crystal  space group  method  remark  highest optical phonon frequency at Γ [1/cm]
tetragonal ZrCo<sub>4</sub>P<sub>2</sub>  P4<sub>2</sub>/mnm  PET-OMat-S (machine-learned potential)  without LO-TO splitting  398